First-principles data

formula & symmetry & system & theory & remark & result \\
\hline
Ba2HgO2Br2 & C2/m & - & MACE-MPA-0+D3(BJ) (machine-learned potential) & - & lowest optical phonon at the zone centre (negative if imaginary) 54.36 cm⁻¹ \\
AgCuHgGeS$_4$ & I$\bar{4}$ & Cl$_\text{S}$ center, 1 out of 16 & MACE-MPA-0 (machine-learned potential) & - & substitution energy -0.28 eV \\
ScZn2Ga2 & I4/mmm & - & OFR2 & doubtful: it includes the strain energy of another functional's geometry & formation energy -0.35 eV/atom \\
MnAl$_{12}$ & Im$\bar{3}$ & W$_\text{Mn}$ center, 1 out of 4 & rSCAN & - & density of states within about 0.4 eV of the Fermi level 0.282 states/eV per atom \\